When model 2 of the a-SiO2/a-InGaZnO4 interface with a nearby oxygen vacancy (5.4 Å into the amorphous SiO2 from interface 1, total charge 0, reaction: Si-Si + a free H atom → Si• + H-Si, or a bridge of H) is calculated with HISS (remark: one path at one site in one model; not checked against measurements), the energy of the final state relative to the neutral site alone and a free H atom is -0.88 eV.

When an O vacancy near the interface of Si4O5N2 on Si(001) (4.7 Å into the amorphous Si4O5N2 from interface 1, total charge 0, reaction: among the atoms of Si-Si + a free H atom, a step that forms Si-H) is calculated with HISS (remark: one path at one site in one model; not checked against measurements), the energy of the final state relative to the neutral site alone and a free H atom is -3.33 eV.